First-principles data

At the r2SCAN + SOC level, electrons in Sn2P2S6 in R-3 shows a Seebeck coefficient (1e+18 cm⁻³ doping, 600 K) of -705 μV K⁻¹, a Seebeck coefficient (1e+19 cm⁻³ doping, 600 K) of -507 μV K⁻¹, a Seebeck coefficient (1e+20 cm⁻³ doping, 600 K) of -308 μV K⁻¹ and a Seebeck coefficient (1e+21 cm⁻³ doping, 600 K) of -116 μV K⁻¹.
According to r2SCAN+rVV10, GaInSe$_{3}$TeZn in P1 (calculated at 600 K) has a κ$_{L}$ along a in a single 100 nm grain of 1.5 W/(m K), a κ$_{L}$ ∥ b (within one 100 nm grain) of 1.5 W/(m K) and a κ$_{L}$ along c in a single 100 nm grain of 1.9 W/(m K).
At the DFT-r2SCAN level, the N 1s core level of Ta4CN3 in Pm-3m (reference: TiN, in space group 225) shows an electron binding energy with the Fermi level taken as zero of 398.30 eV, a core-level shift of 1.13 eV, an initial-state shift of 1.16 eV and a relaxation contribution to the binding energy shift of -0.03 eV.
According to DFT-r2SCAN, ordered Mg$_{0.5}$Zn$_{0.5}$O in R-3m (calculated at 600 K) has a frequency at 50% cumulative lattice thermal conductivity for 100 nm grains of 168 cm⁻¹ and a frequency at 90% cumulative lattice thermal conductivity for 100 nm grains of 397 cm⁻¹.
At the HSE06 + SOC level, p-type conduction in AsCaSbSrZn in Cmc2$_{1}$ shows a Seebeck coefficient (1e+18 cm⁻³ doping, 300 K) of 318 μV K⁻¹, a Seebeck coefficient (1e+19 cm⁻³ doping, 300 K) of 153 μV K⁻¹ and a Seebeck coefficient (1e+20 cm⁻³ doping, 300 K) of 67 μV K⁻¹.
At the r2SCAN + SOC level, conduction electrons in BCuHg$_{2}$Se$_{4}$ in I-4 (remark: The undoped crystal's own electrons and holes change the coefficient by 10 μV/K or more up to 10¹⁸ per cm³ at 300 K, up to 10¹⁸ at 600 K and up to 10¹⁹ at 900 K, and the second set's often at heavier doping and lower temperature too. Those values hang on the gap, and on giving electrons and holes the same relaxation time. r2SCAN usually makes a gap too narrow) shows a Seebeck coefficient (1e+18 cm⁻³ doping, 300 K) of -90 μV K⁻¹ and a Seebeck coefficient (1e+19 cm⁻³ doping, 300 K) of -49 μV K⁻¹.
According to r2SCAN and r2SCAN+rVV10, Al$_{2}$S$_{2}$Se in I4$_{1}$md has a high-frequency dielectric constant of 4.41, an ionic dielectric constant ε$_{ion}$ of 2.24, an index of refraction of 2.10, a double refraction of 0.044, a sub-bandgap reflectance of 0.126 and an electronic polarizability α$_{e}$ of 15.3 Å³ per formula unit.
At the DFT-r2SCAN level, Sr2Pb2GdCu3O8 in P4/mmm shows a d$_{NN}$(Cu–O) of 1.84 angstrom, a d$_{NN}$(Pb–O) of 2.15 angstrom, a d$_{NN}$(Gd–O) of 2.42 angstrom and a d$_{NN}$(Sr–O) of 2.57 angstrom.
According to DFT-r2SCAN, BiO$_{6}$RhTe in P-31c has a formation enthalpy of -1.16 eV per atom.
According to DFT-r2SCAN, half-Heusler titanium nickel tin has a total (electronic + ionic) dielectric constant of 28.5.
According to r2SCAN+U, monoclinic iron phosphate has a frequency of the highest phonon mode of 1226 cm⁻¹, an ω$_{LO}$,max at Γ of 1224 cm⁻¹, a phonon band center of 488 cm⁻¹, a Debye temperature from the first moment of the phonon density of states of 936 K, a largest gap in the phonon spectrum of 229 cm⁻¹ and a vibrational zero-point energy of 90.8 meV per atom.
At the DFT-r2SCAN level, HoRh$_{3}$Si$_{2}$ in P6/mmm shows a formation enthalpy of -1.09 eV per atom.
According to HSE06 + SOC, conduction electrons in α-silver antimony sulfide in C2/c has a Seebeck coefficient (1e+18 cm⁻³ doping, 600 K) of -607 μV K⁻¹, a Seebeck coefficient (1e+19 cm⁻³ doping, 600 K) of -409 μV K⁻¹, a Seebeck coefficient (1e+20 cm⁻³ doping, 600 K) of -216 μV K⁻¹ and a Seebeck coefficient (1e+21 cm⁻³ doping, 600 K) of -49 μV K⁻¹.
At the r2SCAN and HSE06 level, B$_{2}$CuO$_{16}$S$_{4}$ in P-1 shows a frequency ω of the strongest infrared-active mode of 1012 cm⁻¹, a maximum IR mode intensity of 4066 km/mol, a sum of infrared (IR) band intensities of 18215 km/mol and a highest LO frequency of the IR-active modes of 1421 cm⁻¹.
At the r2SCAN+rVV10 level, BiI3-type americium triiodide (calculated at 300 K) shows a cubic anharmonic force as a percentage of the harmonic force at classical thermal displacements of 25, a four-phonon percentage of the total scattering rate of heat-carrying phonons of 21 and a percentage of lattice thermal conductivity from wave-like tunnelling of 17.
At the DFT-r2SCAN level, ZnP$_{2}$ (zinc diphosphide) in Pna2$_{1}$ (calculated at 300 K) shows a κ$_{L}$ along a in a single 100 nm grain of 5.7 W/(m K), a κ$_{L}$ ∥ b (within one 100 nm grain) of 5.5 W/(m K) and a κ$_{L}$ along c in a single 100 nm grain of 6.1 W/(m K).
According to DFT-r2SCAN, B2 MnNi in Pm-3m (at 300 K) has a cubic anharmonic force as a percentage of the harmonic force at classical thermal displacements of 13, a four-phonon percentage of the total scattering rate of heat-carrying phonons of 13 and a percentage of lattice thermal conductivity from wave-like tunnelling of 0.00.
According to DFT-r2SCAN, LaOSe in Cmce (calculated at 300 K) has a cubic anharmonic force as a percentage of the harmonic force at classical thermal displacements of 17, a four-phonon percentage of the total scattering rate of heat-carrying phonons of 8 and a percentage of lattice thermal conductivity from wave-like tunnelling of 8.
At the DFT-r2SCAN level, GeOSe$_{2}$Sr in P2$_{1}$2$_{1}$2$_{1}$ shows a mean onsite force constant of the strontium atoms of 64 N/m, a mean onsite force constant of the germanium atoms of 366 N/m, a mean onsite force constant of the oxygen atoms of 256 N/m and a mean onsite force constant of the selenium atoms of 106 N/m.
At the DFT-r2SCAN level, Mg$_{3}$O$_{14}$P$_{4}$Sr in P2$_{1}$/c shows a mean phonon frequency ⟨ω⟩ for Sr atoms of 122 cm⁻¹, a mean phonon frequency ⟨ω⟩ for Mg atoms of 309 cm⁻¹, a mean phonon frequency ⟨ω⟩ for P atoms of 652 cm⁻¹ and a mean phonon frequency ⟨ω⟩ for O atoms of 532 cm⁻¹.
According to PBEsol + SOC, MgPt$_{3}$ in Pm-3m has a relative increase in electrical resistivity with temperature at room temperature of 0.35 % per K, a 77 K resistivity of 3.5 μΩ-cm, a ρ$_{wire}$ (8 nm, 300 K, best of three axes) of 28 μΩ-cm, a 300 K current-weighted mean free path of conduction electrons of 4.8 nm, a Drude relaxation time at room temperature of 8.5 fs and a Wiedemann–Franz electronic thermal conductivity at room temperature of 39 W/(m K).
At the DFT-r2SCAN level, SrAu2O2 in I41/amd shows a formation enthalpy of -1.23 eV per atom.
According to r2SCAN and PBEsol+U, Cu$_{3}$HoO$_{8}$Pb$_{2}$Sr$_{2}$ in P4/mmm (remark: has imaginary modes) has a high-frequency dielectric constant of 7.25, an index of refraction of 2.69, a double refraction of 0.278, a sub-bandgap reflectance of 0.210, an electronic polarizability α$_{e}$ of 36.6 Å³ per formula unit and a highest LO frequency of the IR-active modes of 675 cm⁻¹.
According to r2SCAN + SOC, Bi$_{2}$MgO$_{6}$Pt in P2$_{1}$/c has an intrinsic electrical conductivity in the most conductive direction divided by the relaxation time at 900 K of 0.00048 ×10¹⁸ per Ω m s, a relaxation-time-normalized conductivity at 900 K (undoped, second-highest principal value) of 0.00032 ×10¹⁸ per Ω m s and a σ/τ (no doping, third principal direction, T = 900 K) of 0.00032 ×10¹⁸ per Ω m s.
According to HSE06 + SOC, electrons in Sr3Ga3SbSi2O14 in P321 has a Seebeck coefficient (1e+18 cm⁻³ doping, 600 K) of -476 μV K⁻¹, a Seebeck coefficient (1e+19 cm⁻³ doping, 600 K) of -282 μV K⁻¹ and a Seebeck coefficient (1e+20 cm⁻³ doping, 600 K) of -112 μV K⁻¹.
According to r2SCAN + SOC, ZrAl3-type Pd$_{3}$Tl (remark: The undoped crystal's own electrons and holes change the coefficient by 10 μV/K or more up to 10²¹ per cm³ at 300 K, up to 10²¹ at 600 K and up to 10²¹ at 900 K, and the second set's often at heavier doping and lower temperature too. Those values, of which some even have their sign reversed, hang on the overlap, and on giving electrons and holes the same relaxation time) has an intrinsic carrier concentration at room temperature of 6.7e+20 per cm³, an intrinsic carrier concentration at 600 K of 8.1e+20 per cm³ and an intrinsic carrier concentration at 900 K of 1.1e+21 per cm³.
At the r2SCAN + SOC level, ordered ZnTe$_{0.5}$Se$_{0.5}$ in Cm shows an intrinsic S(900 K) along the σ$_{max}$ axis of -301 μV K⁻¹, a thermoelectric power of the undoped crystal along its second-best conducting axis at 900 K of -604 μV K⁻¹ and a thermopower S at 900 K (undoped, direction of third-highest electrical conductivity) of -700 μV K⁻¹.
According to r2SCAN+U, BiFeO4 in I41md (at 600 K) has a κ$_{L}$,a of 4.9 W/(m K), a lattice thermal conductivity along the b axis of 4.9 W/(m K) and a phonon thermal conductivity parallel to c of 5.8 W/(m K).
According to DFT-HSE06, K$_{3}$HSe$_{2}$O$_{8}$ (tripotassium hydrogen diselenate) in C2/c has a high-frequency dielectric constant of 2.38, an index of refraction of 1.54, a double refraction of 0.030, a sub-bandgap reflectance of 0.045 and an electronic polarizability α$_{e}$ of 16.2 Å³ per formula unit.
At the DFT-r2SCAN level, KSScSe in R3m (calculated at 300 K) shows a κ$_{L}$ along a in a single 100 nm grain of 4.2 W/(m K), a κ$_{L}$ ∥ b (within one 100 nm grain) of 4.2 W/(m K) and a κ$_{L}$ along c in a single 100 nm grain of 2.0 W/(m K).
At the PBEsol + SOC level, Nb3Ir in Pm-3n shows a relative increase in electrical resistivity with temperature at room temperature of 0.37 % per K, a 77 K resistivity of 7.4 μΩ-cm, a ρ$_{wire}$ (8 nm, 300 K, best of three axes) of 65 μΩ-cm, a 300 K current-weighted mean free path of conduction electrons of 3.1 nm, a Drude relaxation time at room temperature of 6.6 fs and a Wiedemann–Franz electronic thermal conductivity at room temperature of 14 W/(m K).
According to DFT-r2SCAN, CsF$_{7}$Rb$_{2}$Si in P4/mbm has a mean onsite force constant of the cesium atoms of 38 N/m, a mean onsite force constant of the rubidium atoms of 38 N/m, a mean onsite force constant of the silicon atoms of 630 N/m and a mean onsite force constant of the fluorine atoms of 151 N/m.